DFT-r2SCAN gives Mg3RhIr2Ga3 (P-62m, #189) a field gradient Vzz (Ir) of -3.10 ×10²¹ V/m², a field gradient's asymmetry (Ir) of 0.00, a quadrupole coupling size (Ir) of 61.2 MHz and a highest NQR line (Ir) of 30.6 MHz.

r²SCAN + spin-orbit coupling predicts that negative charge carriers (e⁻) in WMo2Te4Se2 (P3m1, #156) (remark: The undoped crystal's own electrons and holes change the coefficient by 10 μV/K or more up to 10¹⁸ per cm³ at 600 K and up to 10¹⁹ at 900 K, and the second set's often at heavier doping and lower temperature too. Those values hang on the gap, and on giving electrons and holes the same relaxation time. r2SCAN usually makes a gap too narrow. HSE06 gives these bands a gap of 0.71 eV) has a Seebeck coefficient at 600 K (doping 1e+21 per cm³) of -65 μV/K.

DFT-r2SCAN predicts that YCu3O4 (Pm-3n, #223) has a Curie Weiss temperature of 7.5 K.

r²SCAN+rVV10 with HSE06 band edges predicts that SnSe2/Bi2Te2S bilayer has an electron barrier from the lower sheet into the upper of 0.032 eV.

r²SCAN+U gives TiV2MoO6 (R3, #146) a rms displacement along one axis at 0 K (Ti) of 0.039 Å, a rms displacement along one axis at 0 K (V) of 0.039 Å, a rms displacement along one axis at 0 K (Mo) of 0.032 Å and a rms displacement along one axis at 0 K (O) of 0.053 Å.

r²SCAN with HSE06 band edges gives Tm_{La} in orthorhombic perovskite LaTmO3 (defect formation energy minimized over growth conditions) (remark: further charges may be stable) a formation energy with Fermi level at valence band top (charge +1) of 0.05 eV.

DFT-r2SCAN gives PtCu4Ga (P-3m1, #164) a field gradient Vzz (Pt) of -0.98 ×10²¹ V/m² and a field gradient's asymmetry (Pt) of 0.00.

r²SCAN + spin-orbit coupling gives Ac2TiVS6 (P21/c, #14) a magnetic anisotropy energy of 0.015 meV per magnetic atom.

r²SCAN+rVV10 predicts that the 197Au nuclear gamma resonance (NGR) spectrum of AuSb4Te7 (P-3m1, #164) has a quadrupole splitting (Au) of 0.25 mm/s, a field gradient Vzz (Au) of 2.39 ×10²¹ V/m² and a field gradient's asymmetry (Au) of 0.00.

HSE06 + spin-orbit coupling gives YAsTe (Pnma, #62) a undoped conductivity over relaxation time (a, 300 K) of 20 ×10¹⁸ per Ω m s, a undoped conductivity over relaxation time (a, 600 K) of 20 ×10¹⁸ per Ω m s and a undoped conductivity over relaxation time (a, 900 K) of 20 ×10¹⁸ per Ω m s.

HSE06 + spin-orbit coupling predicts that valence-band holes in CuAs3O8 (C2/m, #12) (remark: The holes are so heavy that they may hop rather than move in bands, which the calculation assumes) has a Seebeck coefficient at 900 K (doping 1e+18 per cm³) of -439 μV/K, a Seebeck coefficient at 900 K (doping 1e+19 per cm³) of 386 μV/K, a Seebeck coefficient at 900 K (doping 1e+20 per cm³) of 418 μV/K and a Seebeck coefficient at 900 K (doping 1e+21 per cm³) of 218 μV/K.

DFT-r2SCAN predicts that Sr2PtZn4Ge3 (P-4m2) has a field gradient Vzz (Sr) of 0.98 ×10²¹ V/m², a field gradient Vzz (Pt) of 13.9 ×10²¹ V/m² and a field gradient's asymmetry (Pt) of 0.00.

HSE06 + spin-orbit coupling gives Sr2GaGeP (P21/m) a undoped Seebeck coefficient (third, 300 K) of 9 μV/K and a undoped Seebeck coefficient (third, 600 K) of -4 μV/K.

DFT-r2SCAN predicts that Ti3Co2Au (P4/mmm, #123) has a field gradient Vzz (Co) of 0.65 ×10²¹ V/m², a quadrupole coupling size (Co) of 6.60 MHz, a highest NQR line (Co) of 1.41 MHz, a field gradient Vzz (Au) of -11.5 ×10²¹ V/m² and a field gradient's asymmetry (Au) of 0.00.

r²SCAN+rVV10 predicts that trigonal SiO2(10-10) on top of γ-Bi2MoO6(120) has a work of separation of 1.66 J/m² and an interface dipole of 0.15 eV.

DFT-r2SCAN predicts that the 193Ir nuclear gamma resonance (NGR) spectrum of NbMnNiIr (Pmmm, #47) has a quadrupole splitting (Ir) of -1.06 mm/s, a field gradient Vzz (Ir) of -6.56 ×10²¹ V/m² and a field gradient's asymmetry (Ir) of 0.54.

DFT-r2SCAN gives the 197Au nuclear gamma resonance (NGR) spectrum of AgPtAuF6 (P-31c, #163) a quadrupole splitting (Au) of 0.85 mm/s, a field gradient Vzz (Au) of 7.98 ×10²¹ V/m² and a field gradient's asymmetry (Au) of 0.00.

DFT-r2SCAN gives amorphous W76La24 (remark: a learned potential made the glass; the density missed its lab check) a mean coordination by solid-angle shells of 12.233 and a mean bond length by solid-angle shells of 3.109 Å.

DFT-HSE06 predicts that Al_{Si}–La_{Hf} in hafnon (HfSiO4) (remark: Al_Si–La_Hf can rearrange into a lower defect) has a net spin moment (charge 0) of 0 μB.

DFT-r2SCAN predicts that the 193Ir nuclear gamma resonance (NGR) spectrum of FeIr (I41/amd, #141) has a quadrupole splitting (Ir) of -1.06 mm/s, a field gradient Vzz (Ir) of -6.57 ×10²¹ V/m² and a field gradient's asymmetry (Ir) of 0.55.

r²SCAN + spin-orbit coupling gives Ba8Bi4H2O (I4/mmm, #139) (remark: The undoped crystal's own electrons and holes change the coefficient by 10 μV/K or more up to 10¹⁸ per cm³ at 600 K and up to 10¹⁹ at 900 K, and the second set's often at heavier doping and lower temperature too. Those values hang on the gap, and on giving electrons and holes the same relaxation time. r2SCAN usually makes a gap too narrow) a undoped Seebeck coefficient (300 K) of -5 μV/K.

DFT-r2SCAN gives the 193Ir nuclear gamma resonance (NGR) spectrum of TaMoIr2 (P4/mmm, #123) a quadrupole splitting (Ir) of 0.27 mm/s, a field gradient Vzz (Ir) of 1.61 ×10²¹ V/m² and a field gradient's asymmetry (Ir) of 0.81.

r²SCAN+rVV10 predicts that the 189Os nuclear gamma resonance (NGR) spectrum of La4OsBr4 (C2/c, #15) has a quadrupole coupling (Os) of 7.95 mm/s, a field gradient Vzz (Os) of 11.2 ×10²¹ V/m² and a field gradient's asymmetry (Os) of 0.19.

r²SCAN+rVV10 predicts that La6Ir2AuTe3 (C2/m, #12) has a quadrupole coupling size (Au) of 81.7 MHz and a highest NQR line (Au) of 42.9 MHz.